Within r2SCAN, Cs₂Pd₃ZrF₁₂ (space group R-3m, rhombohedral) is found to have a ΔEf of -2.5 eV atom⁻¹.
Within r2SCAN+rVV10, MgSO3·6H2O (space group R3) is found to have a mass density of 1.78 g/cc, a formation energy ΔEcp relative to the most competing phases of 16 meV/atom and an energy of cohesion of 3.85 eV atom⁻¹. In the lab, it shows a density of 1.723 g/cm³ (hexagonal, calculated from unit cell, X-ray).